DFT results

According to SevenNet-0 (machine-learned potential), SrCaPt2Ga (space group No. 44) (-1.5% biaxial strain in the (010) plane) has a strain energy per atom of 2.344 meV per atom and a half-trace of the in-plane stress tensor (compression negative) of -1.098 GPa.
According to DFT-PBEsol, Mg2CdZnO4 (space group No. 99) (-3% biaxial strain in the (001) plane) has a strain energy per atom of 8.473 meV per atom and a half-trace of the in-plane stress tensor (compression negative) of -3.300 GPa.
According to MS1, MgCdSTe (space group R3m) (+2% biaxial strain in the (0001) plane, other dimensions held) has a strain energy per atom of 6.812 meV per atom and a half-trace of the in-plane stress tensor (compression negative) of 1.952 GPa.
According to MACE-MPA-0+D3(BJ) (machine-learned potential), Hf2TiS6 (space group P-3m1) (-1% biaxial strain in the (0001) plane) has a strain energy per atom of 2.361 meV per atom and a half-trace of the in-plane stress tensor (compression negative) of -1.874 GPa.
At the PET-OMat-S (machine-learned potential) level, V2Sn (space group I4/mmm) (+2% biaxial strain in the (100) plane, other dimensions held) shows a strain energy per atom of 11.70 meV per atom and a half-trace of the in-plane stress tensor (compression negative) of 5.626 GPa.
At the Stillinger-Weber (force field) level, CdZn4Se2Te3 (space group No. 160) (-1% uniaxial strain along [1-100]) shows a strain energy per atom of 0.603 meV per atom and a longitudinal stress in uniaxial tension (+) or compression (−) of -0.729 GPa.
According to DFT-r2SCAN, Zn5S2Se2Te (space group No. 160) (+3% biaxial strain in the (10-10) plane, other dimensions held) has a strain energy per atom of 18.23 meV per atom and a half-trace of the in-plane stress tensor (compression negative) of 4.042 GPa.
At the DFT (LDA) level, Cd2Si2PSbAs2 (space group No. 5) (+2% uniaxial strain along [010], other dimensions held) shows a strain energy per atom of 2.988 meV per atom and a longitudinal stress in uniaxial tension (+) or compression (−) of 2.037 GPa.
At the DFT-HSE06 level, TiAg3 (space group No. 194) (+2% biaxial strain in the (0001) plane, other dimensions held) (remark: doubtful) shows a strain energy per atom of 9.171 meV per atom and a half-trace of the in-plane stress tensor (compression negative) of 3.919 GPa.
According to DFT-PBEsol, Cs2HgClBr3 (space group No. 71) (-1% biaxial strain in the (100) plane) has a strain energy per atom of 0.811 meV per atom and a half-trace of the in-plane stress tensor (compression negative) of -0.357 GPa.
At the MACE-MPA-0 (machine-learned potential) level, BaAl2O4 (space group No. 40) (-1% biaxial strain in the (001) plane) shows a strain energy per atom of 1.764 meV per atom and a half-trace of the in-plane stress tensor (compression negative) of -1.864 GPa.
According to DFT (LDA), GeSi2 (space group No. 119) (+2.4% uniaxial strain along [001], other dimensions held) has a strain energy per atom of 5.325 meV per atom and a longitudinal stress in uniaxial tension (+) or compression (−) of 3.479 GPa.
According to DFT-PBEsol, Pb4Cd2S3Se3 (space group No. 12) (+2.25% uniaxial strain along [010]) has a strain energy per atom of 2.586 meV per atom and a longitudinal stress in uniaxial tension (+) or compression (−) of 1.470 GPa.
According to r2SCAN+D3(BJ), Ge2STe3 (space group No. 8) (+1.6% biaxial strain in the (001) plane, other dimensions held) (remark: doubtful: a control may not isolate what it is meant to, or may not be quite as described) has a strain energy per atom of 2.784 meV per atom and a half-trace of the in-plane stress tensor (compression negative) of 0.805 GPa.
According to rigid-ion Morse (force field), ilmenite-type MgGeO3 (space group No. 148) (+0.5% uniaxial strain along [0001]) has a strain energy per atom of 0.211 meV per atom and a longitudinal stress in uniaxial tension (+) or compression (−) of 1.357 GPa.
According to DFT-r2SCAN, Cs2KRbAu4Se4 (space group No. 44) (-1% uniaxial strain along [100]) has a strain energy per atom of 0.421 meV per atom and a longitudinal stress in uniaxial tension (+) or compression (−) of -0.396 GPa.
At the HISS level, tau-MnAl (space group P4/mmm) (+1% uniaxial strain along [100], other dimensions held) (remark: doubtful) shows a strain energy per atom of 0.957 meV per atom and a longitudinal stress in uniaxial tension (+) or compression (−) of 1.748 GPa.
According to GFN1-xTB (tight binding), GaAl5P5As (space group No. 8) (-2% biaxial strain in the (001) plane) has a strain energy per atom of 7.925 meV per atom and a half-trace of the in-plane stress tensor (compression negative) of -2.996 GPa.
At the DFT-PBEsol level, 4H-ZnS (+2.4% uniaxial strain along [11-20]) shows a strain energy per atom of 3.154 meV per atom and a longitudinal stress in uniaxial tension (+) or compression (−) of 2.184 GPa.
At the SevenNet-0 (machine-learned potential) level, PdPt2Bi2 (space group No. 166) (+2% biaxial strain in the (0001) plane) shows a strain energy per atom of 5.333 meV per atom and a half-trace of the in-plane stress tensor (compression negative) of 1.825 GPa.
According to r2SCAN+SOC, In4Al2NSbAs4 (space group No. 6) (+0.5% uniaxial strain along [100]) has a strain energy per atom of 0.152 meV per atom and a longitudinal stress in uniaxial tension (+) or compression (−) of 0.389 GPa.
At the DFT-PBEsol level, AlB4N5 (space group No. 160) (-1% biaxial strain in the (0001) plane) shows a strain energy per atom of 3.703 meV per atom and a half-trace of the in-plane stress tensor (compression negative) of -8.533 GPa.
According to PET-OMat-S (machine-learned potential), CdHfN2 (space group R-3m) (+1.6% biaxial strain in the (0001) plane) has a strain energy per atom of 8.188 meV per atom and a half-trace of the in-plane stress tensor (compression negative) of 6.217 GPa.
According to DFT-r2SCAN, In3Ga2As5 (space group No. 160) (+1.5% biaxial strain in the (0001) plane) has a strain energy per atom of 4.639 meV per atom and a half-trace of the in-plane stress tensor (compression negative) of 1.846 GPa.
According to DFT-r2SCAN, CdZn3Te4 (space group No. 160) (+1.5% uniaxial strain along [11-20]) has a strain energy per atom of 1.185 meV per atom and a longitudinal stress in uniaxial tension (+) or compression (−) of 0.834 GPa.
According to DFT-r2SCAN, chalcopyrite MgSiAs2 (+1.6% biaxial strain in the (100) plane) has a strain energy per atom of 3.553 meV per atom and a half-trace of the in-plane stress tensor (compression negative) of 1.511 GPa.
According to DFT-PBEsol, CdGaAsS (space group R3m) (-2% biaxial strain in the (0001) plane) has a strain energy per atom of 8.912 meV per atom and a half-trace of the in-plane stress tensor (compression negative) of -2.692 GPa.
According to r2SCAN+rVV10, Ga2Al3P3As2 (space group R3m) (-1% biaxial strain in the (0001) plane) has a strain energy per atom of 2.607 meV per atom and a half-trace of the in-plane stress tensor (compression negative) of -1.997 GPa.
According to DFT-PBEsol, Al2BP3 (space group No. 44) (+1.5% biaxial strain in the (001) plane) has a strain energy per atom of 4.030 meV per atom and a half-trace of the in-plane stress tensor (compression negative) of 2.483 GPa.
According to optB88-vdW, orthorhombic KNbO3 (+1.6% biaxial strain in the (010) plane) has a strain energy per atom of 6.375 meV per atom and a half-trace of the in-plane stress tensor (compression negative) of 4.663 GPa.
According to SevenNet-0+D3(BJ) (machine-learned potential), InGaBi2S2 (space group No. 8) (+3.38% shear strain between [001] and [010]) has a strain energy per atom of -0.079 meV per atom and a shear stress of -0.025 GPa.
According to Stillinger-Weber (force field), Zn2STe (space group No. 160) (+3% biaxial strain in the (10-10) plane) has a strain energy per atom of 17.86 meV per atom and a half-trace of the in-plane stress tensor (compression negative) of 3.714 GPa.